DFT results

We ran LAK on r2SCAN geometries on an O atom (of a hydroxyl; neighbours Zn at 2.05 Å (which has 4 O), Zn at 2.09 Å (5 O), In at 2.28 Å (6 O); H at 0.971 Å; 0.97 Å from the defect) at interstitial H (charge +1; as a hydroxyl; nearest metals Zn at 2.3 Å, Zn at 2.3 Å, Zn at 2.5 Å, In at 2.6 Å and Ga at 2.9 Å) in InGaZnO₄ with an amorphous structure (remark: such values missed their lab check; a learned potential made the glass) and found that its quadrupole coupling C_Q of ¹⁷O is -6.13 MHz and its field-gradient asymmetry η is 0.21.